DFT results

According to LDA, MoPb$_{2}$ [P6$_{2}$22] has a cell volume per atom of 20.6 Å³/atom.